Computed values

When C at the Be position in bromellite (BeO) (defect charge -2, off-center C resembling an interstitial next to a vacancy, scattering by free carriers excluded, 1e20 defects per cm³, mean over crystal directions) is calculated with HSE06 (partly with r²SCAN force constants) + T-matrix and Boltzmann transport (remark: the same calculation in r2SCAN missed its lab check on dopants that give free carriers; the defect's scattering is probably a little low), the LTC at 300 K with the defect modelled solely by changes in interatomic force constants is 129 W m-1 K-1.

We ran DD-r²SCAN on an interstitial H atom in cubic BAs (total magnetic moment 1 μB for q = 0 and 0 μB for q = -1, metastable configuration at q = -1) (remark: such values missed their lab check) and found that its luminescence band width at 0 K for capture of an electron by the defect with charge 0 is 0.11 eV and its emission linewidth at 0 K for hole capture by the -1 charge state is 0.15 eV.